HSE06 on r2SCAN geometries run on amorphous InGaZnO4 of low density (5.24 g/cm³), Zn atom (neighbours O at 1.92, 1.95 and 2.34 Å; H at 1.64 Å; nearest metal Zn at 2.64 Å; 1.64 Å from the defect) at interstitial H (charge -1; as H on metal; nearest metals Zn at 1.6 Å, Zn at 1.8 Å, Zn at 3.3 Å, Ga at 3.4 Å and Ga at 3.7 Å) (remark: such values missed their lab check; a learned potential made the glass; usually not the lowest form at this charge) finished: QCC C_Q for Zn-67 = 38.9 MHz, electric field gradient asymmetry parameter = 0.31